At the N12 level, Hf3Zn3N (Fd-3m) shows a N(E) within ~0.4 eV of EF of 0.605 states/eV per atom.